Li2Pt3Al6 [P-3m1] was studied in DFT-r2SCAN, where its magnetic moment equals 0.00 μB per atom.